{"compound": "the Σ9 (114)[1-10] symmetric tilt grain boundary in bcc Mo", "system": "pulled along its normal at 0 K with the lateral lattice held, 36-site bicrystal 4.5 Å across at its narrowest with boundaries 14 Å apart, 520 eV cutoff, strain counted from the clean bicrystal's length", "method": "r2SCAN", "remark": "not fully relaxed", "radius of the largest void, to the nearest nucleus (at 15% strain) [Å]": 2.8, "largest lateral slip between neighbouring atoms (at 15% strain) [Å]": 0.6}
{"compound": "Σ11 (113)[1-10] symmetric tilt grain boundary in fcc Cu", "system": "pulled along its normal at 0 K with the lateral lattice held, 22-site bicrystal 2.5 Å across at its narrowest with boundaries 12 Å apart, 450 eV cutoff, strain counted from the clean bicrystal's length", "method": "r2SCAN", "remark": "not fully relaxed", "radius of the largest void, to the nearest nucleus (at 24% strain) [Å]": 2.4, "largest lateral slip between neighbouring atoms (at 24% strain) [Å]": 1.3}